First-principles data

We ran vdW-DF3-opt2 on the (001) surface of orthorhombic SrPdIn [Pnma] (12.7 Å thick layer) and found that its computed electronic band gap is 0.0 eV.